* L10 PdZn [P4/mmm], crystal structure from r2SCAN: PBEsol + Boltzmann transport with a constant relaxation time (remark: the same calculation in r2SCAN missed its lab check on Hall coefficients for a constant mean free path; the mean Hall coefficient's sign depends on the scattering that is assumed; so anisotropic that a polycrystal's value can lie far from the mean) ordinary Hall effect (OHE) coefficient in a weak a-axis magnetic field at 295 K (negative for electrons) -0.166 ×10⁻¹⁰ m³/C, ordinary Hall coefficient R0 in the low-field limit (T = 295 K, H ∥ c, negative for electrons) 1.24 ×10⁻¹⁰ m³/C, 295 K ordinary Hall coeff. (low field, avg. over directions, − for electrons, + for holes) 0.303 ×10⁻¹⁰ m³/C
* tetragonal Hf2PdH2 [I4/mmm], crystal structure from r2SCAN: HSE06 + Boltzmann transport with a constant mean free path (remark: the same calculation in r2SCAN missed its lab check; a component's sign depends on the scattering that is assumed) ordinary Hall effect (OHE) coefficient in a weak a-axis magnetic field at 295 K (negative for electrons) -1.43 ×10⁻¹⁰ m³/C, ordinary Hall coefficient R0 in the low-field limit (T = 295 K, H ∥ c, negative for electrons) 0.656 ×10⁻¹⁰ m³/C, 295 K ordinary Hall coeff. (low field, avg. over directions, − for electrons, + for holes) -0.734 ×10⁻¹⁰ m³/C
* orthorhombic La3Sn7 [Cmmm], relaxed using the r2SCAN functional, a the shortest axis and b the longest: HSE06 + Boltzmann transport with a constant relaxation time (remark: the same calculation in r2SCAN missed its lab check on Hall coefficients for a constant mean free path) ordinary Hall effect (OHE) coefficient in a weak a-axis magnetic field at 295 K (negative for electrons) 2.30 ×10⁻¹⁰ m³/C, ordinary RH (B ∥ b, B → 0, 295 K) -5.39 ×10⁻¹⁰ m³/C, ordinary Hall coefficient R0 in the low-field limit (T = 295 K, H ∥ c, negative for electrons) 11.0 ×10⁻¹⁰ m³/C, 295 K ordinary Hall coeff. (low field, avg. over directions, − for electrons, + for holes) 2.63 ×10⁻¹⁰ m³/C
* orthorhombic Na2Tl [C2221], relaxed using the r2SCAN functional, a the shortest axis and b the longest: LAK + Boltzmann transport with a constant mean free path (remark: the same calculation in r2SCAN missed its lab check) ordinary Hall effect (OHE) coefficient in a weak a-axis magnetic field at 295 K (negative for electrons) 18.1 ×10⁻¹⁰ m³/C, ordinary RH (B ∥ b, B → 0, 295 K) -57.6 ×10⁻¹⁰ m³/C, ordinary Hall coefficient R0 in the low-field limit (T = 295 K, H ∥ c, negative for electrons) -75.3 ×10⁻¹⁰ m³/C, 295 K ordinary Hall coeff. (low field, avg. over directions, − for electrons, + for holes) -38.2 ×10⁻¹⁰ m³/C
* orthorhombic Y3Rh2Si3 [Cmcm], structure optimized with r2SCAN, axes chosen so that c > b > a: r²SCAN + Boltzmann transport with a constant relaxation time (remark: this method missed its lab check on Hall coefficients for a constant mean free path; the mean Hall coefficient's sign depends on the scattering that is assumed) ordinary Hall effect (OHE) coefficient in a weak a-axis magnetic field at 295 K (negative for electrons) 1.50 ×10⁻¹⁰ m³/C, ordinary RH (B ∥ b, B → 0, 295 K) 0.882 ×10⁻¹⁰ m³/C, ordinary Hall coefficient R0 in the low-field limit (T = 295 K, H ∥ c, negative for electrons) 3.72 ×10⁻¹⁰ m³/C, 295 K ordinary Hall coeff. (low field, avg. over directions, − for electrons, + for holes) 2.03 ×10⁻¹⁰ m³/C
* Sr [Im-3m], r2SCAN structure: HSE06 + Boltzmann transport with a constant mean free path (remark: the same calculation in r2SCAN missed its lab check) weak-field ordinary Hall coefficient at 295 K -0.989 ×10⁻¹⁰ m³/C
* hexagonal LaNi4B [P6/mmm], crystal structure from r2SCAN: HSE06 + Boltzmann transport with a constant mean free path (remark: the same calculation in r2SCAN missed its lab check; so anisotropic that a polycrystal's value can lie far from the mean) ordinary Hall effect (OHE) coefficient in a weak a-axis magnetic field at 295 K (negative for electrons) 2.77 ×10⁻¹⁰ m³/C, ordinary Hall coefficient R0 in the low-field limit (T = 295 K, H ∥ c, negative for electrons) 6.70 ×10⁻¹⁰ m³/C, 295 K ordinary Hall coeff. (low field, avg. over directions, − for electrons, + for holes) 4.08 ×10⁻¹⁰ m³/C
* monoclinic BaPd2Bi2 [P21/m], r²SCAN geometry, b < a < c setting: r²SCAN + spin-orbit coupling + Boltzmann transport with a constant relaxation time (remark: the same calculation in r2SCAN missed its lab check on Hall coefficients for a constant mean free path; without dispersion, so weakly bound layers or chains may lie too far apart; so anisotropic that a polycrystal's value can lie far from the mean) 295 K ordinary Hall coeff. (low field, avg. over directions, − for electrons, + for holes) 5.34 ×10⁻¹⁰ m³/C
* hexagonal Hf5ZnSb3 [P63/mcm], crystal structure from r2SCAN: r²SCAN + Boltzmann transport with a constant relaxation time (remark: this method missed its lab check on Hall coefficients for a constant mean free path) ordinary Hall effect (OHE) coefficient in a weak a-axis magnetic field at 295 K (negative for electrons) 5.31 ×10⁻¹⁰ m³/C, ordinary Hall coefficient R0 in the low-field limit (T = 295 K, H ∥ c, negative for electrons) -15.7 ×10⁻¹⁰ m³/C, 295 K ordinary Hall coeff. (low field, avg. over directions, − for electrons, + for holes) -1.69 ×10⁻¹⁰ m³/C
* B2 MgAg [Pm-3m], crystal structure from r2SCAN: LAK + Boltzmann transport with a constant mean free path (remark: the same calculation in r2SCAN missed its lab check) weak-field ordinary Hall coefficient at 295 K 0.578 ×10⁻¹⁰ m³/C
* orthorhombic YPb2 [Cmcm], structure optimized with r2SCAN, axes chosen so that b > a > c: PBEsol + Boltzmann transport with a constant mean free path (remark: the same calculation in r2SCAN missed its lab check; a component's sign depends on the scattering that is assumed) ordinary Hall effect (OHE) coefficient in a weak a-axis magnetic field at 295 K (negative for electrons) -0.532 ×10⁻¹⁰ m³/C, ordinary RH (B ∥ b, B → 0, 295 K) -1.02 ×10⁻¹⁰ m³/C, ordinary Hall coefficient R0 in the low-field limit (T = 295 K, H ∥ c, negative for electrons) 0.345 ×10⁻¹⁰ m³/C, 295 K ordinary Hall coeff. (low field, avg. over directions, − for electrons, + for holes) -0.402 ×10⁻¹⁰ m³/C
* L12 ScGa3 [Pm-3m], crystal structure from r2SCAN: r²SCAN + Boltzmann transport with a constant relaxation time (remark: this method missed its lab check on Hall coefficients for a constant mean free path) weak-field ordinary Hall coefficient at 295 K -2.93 ×10⁻¹⁰ m³/C
* Pt5AgP [P4/mmm], r2SCAN structure: LAK + Boltzmann transport with a constant mean free path (remark: the same calculation in r2SCAN missed its lab check; the lattice has imaginary phonons at 295 K in one or more functionals; the mean Hall coefficient's sign depends on the scattering that is assumed) ordinary Hall effect (OHE) coefficient in a weak a-axis magnetic field at 295 K (negative for electrons) 1.01 ×10⁻¹⁰ m³/C, ordinary Hall coefficient R0 in the low-field limit (T = 295 K, H ∥ c, negative for electrons) 0.732 ×10⁻¹⁰ m³/C, 295 K ordinary Hall coeff. (low field, avg. over directions, − for electrons, + for holes) 0.921 ×10⁻¹⁰ m³/C
* tetragonal Lu2Au2In [P4/mbm], crystal structure from r2SCAN: r²SCAN + spin-orbit coupling + Boltzmann transport with a constant mean free path (remark: the same calculation in r2SCAN missed its lab check; so anisotropic that a polycrystal's value can lie far from the mean) ordinary Hall effect (OHE) coefficient in a weak a-axis magnetic field at 295 K (negative for electrons) 2.94 ×10⁻¹⁰ m³/C, ordinary Hall coefficient R0 in the low-field limit (T = 295 K, H ∥ c, negative for electrons) -5.91 ×10⁻¹⁰ m³/C, 295 K ordinary Hall coeff. (low field, avg. over directions, − for electrons, + for holes) -0.012 ×10⁻¹⁰ m³/C
* 211 MAX phase vanadium aluminum carbide, crystal structure from r2SCAN: PBEsol + Boltzmann transport with a constant mean free path (remark: the same calculation in r2SCAN missed its lab check; a component's sign depends on the scattering that is assumed; so anisotropic that a polycrystal's value can lie far from the mean) ordinary Hall effect (OHE) coefficient in a weak a-axis magnetic field at 295 K (negative for electrons) -0.589 ×10⁻¹⁰ m³/C, ordinary Hall coefficient R0 in the low-field limit (T = 295 K, H ∥ c, negative for electrons) 0.650 ×10⁻¹⁰ m³/C, 295 K ordinary Hall coeff. (low field, avg. over directions, − for electrons, + for holes) -0.176 ×10⁻¹⁰ m³/C
* cubic RhSn [P213], crystal structure from r2SCAN: r²SCAN + Boltzmann transport with a constant mean free path (remark: this method missed its lab check; the mean Hall coefficient's sign depends on the scattering that is assumed) weak-field ordinary Hall coefficient at 295 K 23.0 ×10⁻¹⁰ m³/C
* orthorhombic Sc9Ni5Ge8 [Immm], structure optimized with r2SCAN, axes chosen so that c > b > a: PBEsol + Boltzmann transport with a constant mean free path (remark: the same calculation in r2SCAN missed its lab check; a component's sign depends on the scattering that is assumed; may not be converged; so anisotropic that a polycrystal's value can lie far from the mean) ordinary Hall effect (OHE) coefficient in a weak a-axis magnetic field at 295 K (negative for electrons) 8.58 ×10⁻¹⁰ m³/C, ordinary RH (B ∥ b, B → 0, 295 K) -1.38 ×10⁻¹⁰ m³/C, ordinary Hall coefficient R0 in the low-field limit (T = 295 K, H ∥ c, negative for electrons) 0.696 ×10⁻¹⁰ m³/C, 295 K ordinary Hall coeff. (low field, avg. over directions, − for electrons, + for holes) 2.63 ×10⁻¹⁰ m³/C
* Bi2Te3-type In2Te3 [R-3m], r2SCAN structure: LAK + Boltzmann transport with a constant mean free path (remark: the same calculation in r2SCAN missed its lab check; without dispersion, so weakly bound layers or chains may lie too far apart; so anisotropic that a polycrystal's value can lie far from the mean) ordinary Hall effect (OHE) coefficient in a weak a-axis magnetic field at 295 K (negative for electrons) -2.32 ×10⁻¹⁰ m³/C, ordinary Hall coefficient R0 in the low-field limit (T = 295 K, H ∥ c, negative for electrons) -25.3 ×10⁻¹⁰ m³/C, 295 K ordinary Hall coeff. (low field, avg. over directions, − for electrons, + for holes) -9.99 ×10⁻¹⁰ m³/C
* Cu3Sn [P63/mmc], r2SCAN structure: r²SCAN + Boltzmann transport with a constant mean free path (remark: this method missed its lab check) ordinary Hall effect (OHE) coefficient in a weak a-axis magnetic field at 295 K (negative for electrons) 1.46 ×10⁻¹⁰ m³/C, ordinary Hall coefficient R0 in the low-field limit (T = 295 K, H ∥ c, negative for electrons) 1.91 ×10⁻¹⁰ m³/C, 295 K ordinary Hall coeff. (low field, avg. over directions, − for electrons, + for holes) 1.61 ×10⁻¹⁰ m³/C
* D024 ZrPd3, crystal structure from r2SCAN: HSE06 + Boltzmann transport with a constant mean free path (remark: the same calculation in r2SCAN missed its lab check; a component's sign depends on the scattering that is assumed) ordinary Hall effect (OHE) coefficient in a weak a-axis magnetic field at 295 K (negative for electrons) -1.41 ×10⁻¹⁰ m³/C, ordinary Hall coefficient R0 in the low-field limit (T = 295 K, H ∥ c, negative for electrons) 16.9 ×10⁻¹⁰ m³/C, 295 K ordinary Hall coeff. (low field, avg. over directions, − for electrons, + for holes) 4.68 ×10⁻¹⁰ m³/C
* C14 Laves phase CsNa2 [P63/mmc], crystal structure from r2SCAN: PBEsol + Boltzmann transport with a constant mean free path (remark: the same calculation in r2SCAN missed its lab check) ordinary Hall effect (OHE) coefficient in a weak a-axis magnetic field at 295 K (negative for electrons) -11.6 ×10⁻¹⁰ m³/C, ordinary Hall coefficient R0 in the low-field limit (T = 295 K, H ∥ c, negative for electrons) -0.220 ×10⁻¹⁰ m³/C, 295 K ordinary Hall coeff. (low field, avg. over directions, − for electrons, + for holes) -7.80 ×10⁻¹⁰ m³/C
* tetragonal LaIr2Ge2 [P4/nmm], crystal structure from r2SCAN: HSE06 + Boltzmann transport with a constant relaxation time (remark: the same calculation in r2SCAN missed its lab check on Hall coefficients for a constant mean free path; a component's sign depends on the scattering that is assumed; so anisotropic that a polycrystal's value can lie far from the mean) ordinary Hall effect (OHE) coefficient in a weak a-axis magnetic field at 295 K (negative for electrons) 5.93 ×10⁻¹⁰ m³/C, ordinary Hall coefficient R0 in the low-field limit (T = 295 K, H ∥ c, negative for electrons) -0.204 ×10⁻¹⁰ m³/C, 295 K ordinary Hall coeff. (low field, avg. over directions, − for electrons, + for holes) 3.89 ×10⁻¹⁰ m³/C
* orthorhombic La2Zn3Ge6 [Cmcm], structure optimized with r2SCAN, axes chosen so that b > a > c: LAK + Boltzmann transport with a constant mean free path (remark: the same calculation in r2SCAN missed its lab check; so anisotropic that a polycrystal's value can lie far from the mean) ordinary Hall effect (OHE) coefficient in a weak a-axis magnetic field at 295 K (negative for electrons) -26.1 ×10⁻¹⁰ m³/C, ordinary RH (B ∥ b, B → 0, 295 K) 18.8 ×10⁻¹⁰ m³/C, ordinary Hall coefficient R0 in the low-field limit (T = 295 K, H ∥ c, negative for electrons) -28.0 ×10⁻¹⁰ m³/C, 295 K ordinary Hall coeff. (low field, avg. over directions, − for electrons, + for holes) -11.8 ×10⁻¹⁰ m³/C
* triclinic Lu4B3C4 [P-1], structure optimized with r2SCAN, axes chosen so that c > b > a: r²SCAN + Boltzmann transport with a constant mean free path (remark: this method missed its lab check; the mean Hall coefficient's sign depends on the scattering that is assumed; the bands' parts of the mean Hall coefficient nearly cancel, so unequal scattering could change even its sign; so anisotropic that a polycrystal's value can lie far from the mean) 295 K ordinary Hall coeff. (low field, avg. over directions, − for electrons, + for holes) 0.375 ×10⁻¹⁰ m³/C
* orthorhombic LuNiGe [Pnma], r²SCAN geometry, b < a < c setting: HSE06 + Boltzmann transport with a constant relaxation time (remark: the same calculation in r2SCAN missed its lab check on Hall coefficients for a constant mean free path; so anisotropic that a polycrystal's value can lie far from the mean) ordinary Hall effect (OHE) coefficient in a weak a-axis magnetic field at 295 K (negative for electrons) 5.67 ×10⁻¹⁰ m³/C, ordinary RH (B ∥ b, B → 0, 295 K) 0.532 ×10⁻¹⁰ m³/C, ordinary Hall coefficient R0 in the low-field limit (T = 295 K, H ∥ c, negative for electrons) 2.72 ×10⁻¹⁰ m³/C, 295 K ordinary Hall coeff. (low field, avg. over directions, − for electrons, + for holes) 2.98 ×10⁻¹⁰ m³/C
* CsCl-type PdAl, crystal structure from r2SCAN: r²SCAN + Boltzmann transport with a constant relaxation time (remark: this method missed its lab check on Hall coefficients for a constant mean free path) weak-field ordinary Hall coefficient at 295 K 0.460 ×10⁻¹⁰ m³/C
* orthorhombic YNiAl2 [Cmcm], relaxed using the r2SCAN functional, a the shortest axis and b the longest: r²SCAN + spin-orbit coupling + Boltzmann transport with a constant mean free path (remark: the same calculation in r2SCAN missed its lab check; a component's sign depends on the scattering that is assumed; so anisotropic that a polycrystal's value can lie far from the mean) ordinary Hall effect (OHE) coefficient in a weak a-axis magnetic field at 295 K (negative for electrons) -0.909 ×10⁻¹⁰ m³/C, ordinary RH (B ∥ b, B → 0, 295 K) 4.92 ×10⁻¹⁰ m³/C, ordinary Hall coefficient R0 in the low-field limit (T = 295 K, H ∥ c, negative for electrons) 3.04 ×10⁻¹⁰ m³/C, 295 K ordinary Hall coeff. (low field, avg. over directions, − for electrons, + for holes) 2.35 ×10⁻¹⁰ m³/C
* cubic YPd3S4 [Pm-3n], crystal structure from r2SCAN: PBEsol + Boltzmann transport with a constant mean free path (remark: the same calculation in r2SCAN missed its lab check; the mean Hall coefficient's sign depends on the scattering that is assumed) weak-field ordinary Hall coefficient at 295 K -0.477 ×10⁻¹⁰ m³/C
* tetragonal Pt5TlP [P4/mmm], crystal structure from r2SCAN: LAK + Boltzmann transport with a constant relaxation time (remark: the same calculation in r2SCAN missed its lab check on Hall coefficients for a constant mean free path; a component's sign depends on the scattering that is assumed) ordinary Hall effect (OHE) coefficient in a weak a-axis magnetic field at 295 K (negative for electrons) 5.58 ×10⁻¹⁰ m³/C, ordinary Hall coefficient R0 in the low-field limit (T = 295 K, H ∥ c, negative for electrons) 9.44 ×10⁻¹⁰ m³/C, 295 K ordinary Hall coeff. (low field, avg. over directions, − for electrons, + for holes) 6.87 ×10⁻¹⁰ m³/C
* Ni3Ti-type HfPt3, crystal structure from r2SCAN: LAK + Boltzmann transport with a constant mean free path (remark: the same calculation in r2SCAN missed its lab check; a component's sign depends on the scattering that is assumed) ordinary Hall effect (OHE) coefficient in a weak a-axis magnetic field at 295 K (negative for electrons) -14.5 ×10⁻¹⁰ m³/C, ordinary Hall coefficient R0 in the low-field limit (T = 295 K, H ∥ c, negative for electrons) 51.4 ×10⁻¹⁰ m³/C, 295 K ordinary Hall coeff. (low field, avg. over directions, − for electrons, + for holes) 7.47 ×10⁻¹⁰ m³/C
* orthorhombic La3Ni4Si4 [Immm], structure optimized with r2SCAN, axes chosen so that c > b > a: r²SCAN + spin-orbit coupling + Boltzmann transport with a constant relaxation time (remark: the same calculation in r2SCAN missed its lab check on Hall coefficients for a constant mean free path; a component's sign depends on the scattering that is assumed) ordinary Hall effect (OHE) coefficient in a weak a-axis magnetic field at 295 K (negative for electrons) 1.87 ×10⁻¹⁰ m³/C, ordinary RH (B ∥ b, B → 0, 295 K) 4.70 ×10⁻¹⁰ m³/C, ordinary Hall coefficient R0 in the low-field limit (T = 295 K, H ∥ c, negative for electrons) -1.38 ×10⁻¹⁰ m³/C, 295 K ordinary Hall coeff. (low field, avg. over directions, − for electrons, + for holes) 1.73 ×10⁻¹⁰ m³/C
* orthorhombic TiCu3 [Pmmn], relaxed using the r2SCAN functional, a the shortest axis and b the longest: LAK + Boltzmann transport with a constant mean free path (remark: the same calculation in r2SCAN missed its lab check; the mean Hall coefficient's sign depends on the scattering that is assumed; so anisotropic that a polycrystal's value can lie far from the mean) ordinary Hall effect (OHE) coefficient in a weak a-axis magnetic field at 295 K (negative for electrons) 0.407 ×10⁻¹⁰ m³/C, ordinary RH (B ∥ b, B → 0, 295 K) 0.836 ×10⁻¹⁰ m³/C, ordinary Hall coefficient R0 in the low-field limit (T = 295 K, H ∥ c, negative for electrons) 1.96 ×10⁻¹⁰ m³/C, 295 K ordinary Hall coeff. (low field, avg. over directions, − for electrons, + for holes) 1.07 ×10⁻¹⁰ m³/C